DFT results

When Zn_Ga point defect in suspended monolayer GaTe is calculated with r²SCAN+rVV10 (remark: not checked against measurements), the formation energy when neutral (from hcp Zn and solid Ga) is 0.77 eV. We ran HSE06 hybrid DFT on a vanadium-substituted W site in free-standing monolayer 2H-WS₂ (remark: a hybrid suits the metal reservoir poorly; a lower bound, as the guest's own compounds aren't counted; not checked against measurements) and found that its formation energy in charge state 0, W-rich conditions, with V in equilibrium with bcc V is 0.04 eV and its formation energy in charge state 0, S-rich conditions, with V in equilibrium with bcc V is -2.71 eV. We ran r²SCAN+rVV10 on a vacancy of Cl in free-standing monolayer ZrNCl (β) (remark: depends on the cell's size; not checked against measurements) and found that its neutral defect formation energy referenced to Cl₂ gas is 3.90 eV. When interstitial S inside the layer in free-standing monolayer MoSSe (Janus 2H) is calculated with r²SCAN+rVV10 (remark: the same atoms are lower as another defect; not checked against measurements), the E_f^0 referenced to α-sulfur is 4.97 eV. When substitutional O₂ on the Se site in a freestanding 2H-MoSe₂ monolayer is calculated with rev-vdW-DF2 (remark: not checked against measurements), the formation enthalpy of the neutral defect with respect to O₂(g) and Se(s) is -1.69 eV. When Ge on B's site beside a vacancy of N in free-standing monolayer h-BN is calculated with HSE06 hybrid DFT (remark: a lower bound, as the guest's own compounds aren't counted; not checked against measurements), the E^f(q = 0) at the B-rich limit, Ge chemical potential set by bulk Ge in the diamond structure is 5.75 eV and the E^f(q = 0) at the N-rich limit, Ge chemical potential set by bulk Ge in the diamond structure is 5.75 eV. When Nb_Zr defect in a free-standing 1T-ZrSe₂ monolayer is calculated with rev-vdW-DF2 (remark: not checked against measurements), the formation energy when neutral (from bcc Nb and hcp Zr) is 2.10 eV. When the Nb_Mo-V_S defect pair in a free-standing 2H-MoS₂ monolayer is calculated with r²SCAN+rVV10 (remark: a lower bound, as the guest's own compounds aren't counted; not checked against measurements), the formation energy in charge state 0, Mo-rich conditions, with Nb in equilibrium with bcc Nb is 1.00 eV and the formation energy in charge state 0, S-rich conditions, with Nb in equilibrium with bcc Nb is -0.39 eV. When Cu_Pt defect in a free-standing 1T-PtSe₂ monolayer is calculated with r²SCAN+rVV10 (remark: not checked against measurements), the formation energy when neutral (from fcc Cu and fcc Pt) is 1.89 eV. When Mo on Se's site in free-standing monolayer 2H-WSe2 is calculated with rev-vdW-DF2 (remark: not checked against measurements), the formation energy when neutral (from bcc Mo and solid Se) is 5.20 eV. We ran r²SCAN+rVV10 on S_Se defect in a free-standing 1T-HfSe₂ monolayer (remark: a lower bound, as the guest's own compounds aren't counted; not checked against measurements) and found that its neutral-state formation energy at Hf-rich chemical potentials, with alpha-phase sulfur as the S source is -2.61 eV and its neutral-state formation energy at Se-rich chemical potentials, with alpha-phase sulfur as the S source is -0.41 eV. When N on O's site in free-standing monolayer BiOCl is calculated with r²SCAN+rVV10 (remark: not checked against measurements), the formation energy when neutral (from N2 gas and O2 gas) is 4.99 eV.